Simulation summary

Within HSE06 hybrid DFT, a Si_Hf-Si_Hf pair in ordered Hf₀.₅Zr₀.₅O₂ (Pc, no. 7) (polar orthorhombic phase, Hf and Zr in alternate (001) planes, charge +1, spin 1/2, about C1 symmetry, nucleus: Zr with 7 O at 2.04 to 2.33 Å, 2.33 Å from the atom with the most spin) (remark: a lower, rearranged state exists) is found to have a quadrupole interaction constant eQV_zz/h for zirconium-91 of -36.6 MHz, a nuclear quadrupole coupling asymmetry η of 0.25, a spin density integrated over the atom's Voronoi cell of -0.007 electrons, a N_s↑ − N_s↓ in the atom's PAW sphere of -0.002 electrons and an integrated d spin density inside the atomic PAW sphere of -0.005 electrons.